{"formula": "tetragonal Sr2GaTaO6", "sg": "I4/m, tetragonal", "case": "under uniaxial strain of -1% in the [001] direction", "xc": "PBEsol", "⟨ε⊥⟩ [%]": 0.341}
{"formula": "rhombohedral Li2MnV3O8", "sg": "R3m, rhombohedral", "case": "under uniaxial strain of -0.5% in the [0001] direction", "xc": "PBE", "⟨ε⊥⟩ [%]": 0.113}
{"formula": "HfZrN2", "sg": "P-6m2", "case": "-0.5% uniaxial strain along [1-100]", "xc": "PBE", "⟨ε⊥⟩ [%]": 0.109}
{"formula": "rhombohedral Mg2HfSiO6", "sg": "R3, rhombohedral", "case": "under uniaxial strain of +1.2% in the [0001] direction", "xc": "PBE", "⟨ε⊥⟩ [%]": -0.167}